{"compound": "vapor-phase conversion of Mo(CO)₅ into Mo(SiH₃)₂(CO)₅ via Si₂H₆ oxidative addition", "method": "PBE0-D3(BJ)//ωB97X-D3(BJ) (ωB97X-V for some structures)", "remark": "the same calculation in ωB97M-V missed its lab check on activation energies", "enthalpy barrier at 298 K with respect to the free reactants on the singlet potential energy surface [kJ mol⁻¹]": -19.5}
{"compound": "metathesis reaction GaF₃ + Si₂H₆ → GaHF₂ + SiH₃SiH₂F in the gas phase", "method": "PBE0-D3(BJ)//ωB97X-D3(BJ)", "remark": "not checked against measurements", "enthalpy barrier at 298 K with respect to the free reactants on the singlet potential energy surface [kJ mol⁻¹]": 1.6}
{"compound": "gas-phase reaction SnH3(nPr) → SnH4 + propene", "method": "CCSD(T)//PBE0-D3(BJ)", "remark": "not checked against measurements", "one-step activation enthalpy at 298 K [kJ mol⁻¹]": 334.4}
{"compound": "the gas-phase reaction SnH3(tBu) → SnH4 + Me2C=CH2", "method": "ωB97M(2)//PBE0-D3(BJ)", "remark": "not checked against measurements", "one-step activation enthalpy at 298 K [kJ mol⁻¹]": 348.8}